BiCa4OSb (I4mm) / r²SCAN+SOC (remark: The undoped crystal's own electrons and holes change the coefficient by 10 μV/K or more up to 10¹⁸ per cm³ at 900 K, and the second set's often at heavier doping and lower temperature too. Those values hang on the gap, and on giving electrons and holes the same relaxation time. r2SCAN usually makes a gap too narrow. HSE06 gives these bands a gap of 1.09 eV) / intrinsic carrier concentration n_i at T = 600 K: 4.7e+15 per cm³ / intrinsic carrier concentration n_i at T = 900 K: 1.6e+17 per cm³
anti-Ruddlesden–Popper As2Ba4O / HSE06+SOC / intrinsic carrier concentration n_i at T = 600 K: 3.7e+14 per cm³ / intrinsic carrier concentration n_i at T = 900 K: 3.6e+16 per cm³
Ba2S2Se2Zr (I4/mmm) / r²SCAN+SOC (remark: The undoped crystal's own electrons and holes change the coefficient by 10 μV/K or more up to 10¹⁸ per cm³ at 600 K and up to 10¹⁹ at 900 K, and the second set's often at heavier doping and lower temperature too. Those values, of which some even have their sign reversed, hang on the gap, and on giving electrons and holes the same relaxation time. r2SCAN usually makes a gap too narrow. HSE06 gives these bands a gap of 1.03 eV) / intrinsic carrier concentration n_i at T = 300 K: 7.5e+13 per cm³ / intrinsic carrier concentration n_i at T = 600 K: 1.5e+17 per cm³ / intrinsic carrier concentration n_i at T = 900 K: 2.6e+18 per cm³
TiS3 (titanium trisulfide) (P21/m) / HSE06+SOC / intrinsic carrier concentration n_i at T = 600 K: 2.9e+15 per cm³ / intrinsic carrier concentration n_i at T = 900 K: 1.8e+17 per cm³
Sc2Rh5GeB2 (P4/mbm) / r²SCAN+SOC (remark: The undoped crystal's own electrons and holes change the coefficient by 10 μV/K or more up to 10²¹ per cm³ at 300 K, up to 10²¹ at 600 K and up to 10²¹ at 900 K, and the second set's often at heavier doping and lower temperature too. Those values, of which some even have their sign reversed, hang on the overlap, and on giving electrons and holes the same relaxation time. r2SCAN can close a real gap. HSE06 gives these bands no gap) / intrinsic carrier concentration n_i at T = 300 K: 5e+21 per cm³ / intrinsic carrier concentration n_i at T = 600 K: 5e+21 per cm³ / intrinsic carrier concentration n_i at T = 900 K: 5.1e+21 per cm³
CaSn4Se5 (Immm) / HSE06+SOC / intrinsic carrier concentration n_i at T = 300 K: 3.6e+16 per cm³ / intrinsic carrier concentration n_i at T = 600 K: 1.3e+18 per cm³ / intrinsic carrier concentration n_i at T = 900 K: 6.7e+18 per cm³
silver magnesium gallium telluride AgMgGaTe3 (Cm) / r²SCAN+SOC (remark: The undoped crystal's own electrons and holes change the coefficient by 10 μV/K or more up to 10¹⁸ per cm³ at 600 K and up to 10¹⁹ at 900 K, and the second set's often at heavier doping and lower temperature too. Those values, of which some even have their sign reversed, hang on the gap, and on giving electrons and holes the same relaxation time. r2SCAN usually makes a gap too narrow. HSE06 gives these bands a gap of 0.97 eV) / intrinsic carrier concentration n_i at T = 300 K: 1.4e+14 per cm³ / intrinsic carrier concentration n_i at T = 600 K: 1.6e+17 per cm³ / intrinsic carrier concentration n_i at T = 900 K: 2.3e+18 per cm³
potassium copper vanadium selenide K2CuVSe4 (Fddd) / r²SCAN+SOC (remark: The undoped crystal's own electrons and holes change the coefficient by 10 μV/K or more up to 10¹⁸ per cm³ at 900 K, and the second set's often at heavier doping and lower temperature too. Those values hang on the gap, and on giving electrons and holes the same relaxation time. r2SCAN usually makes a gap too narrow. HSE06 gives these bands a gap of 1.89 eV) / intrinsic carrier concentration n_i at T = 600 K: 7.3e+15 per cm³ / intrinsic carrier concentration n_i at T = 900 K: 5.9e+17 per cm³